Task: estimate the r2SCAN+rVV10//rev-vdW-DF2 result for the fragmentation of surface-bound Mo(NH₃)(PF₃)₄ into surface-bound Mo(PF₃)₄ and NH₃ on the (001) face of beta-Mo₂N terminated by molybdenum and nitrogen (remark: the same calculation in rev-vdW-DF2 missed its lab check; further bonds break past the saddle).
Answer: E_a from the adsorbed reactant 0.35 eV

Task: estimate the rev-vdW-DF2 result for CH₃CH₂OH* dissociation to CH₂CH₂OH* and H* on the Rh(111) surface with 1.9 preadsorbed EtCp ligands per nm² (A = 1.57 nm²) (remark: this method missed its lab check on clean surfaces' barriers).
Answer: E_a from the adsorbed reactant 0.73 eV and E_a of the reverse step, with the products adsorbed apart as the reference 0.75 eV

Task: estimate the rev-vdW-DF2 result for the reaction CoCp(CO)2* → CoCp(CO)* + CO* on Si-terminated CoSi2(111) precovered with 6.1 Co per nm² (A = 1.49 nm²) (remark: this method missed its lab check on clean surfaces' barriers; an adsorbed state may be short-lived; it may split as it lands).
Answer: E_a from the adsorbed reactant 0.19 eV

Q: What does optB88-vdW//rev-vdW-DF2 give for RuOF₄(a) → RuOF₃(a) + F(a) on the Ru(0001) surface with a preadsorbed aluminum density of 13.8 atoms/nm² (A = 1.02 nm²) (remark: the same calculation in rev-vdW-DF2 missed its lab check on clean surfaces' barriers; an adsorbed state may be short-lived; it may split as it lands; further bonds break past the saddle)?
A: The E_a from the adsorbed reactant is 0.20 eV.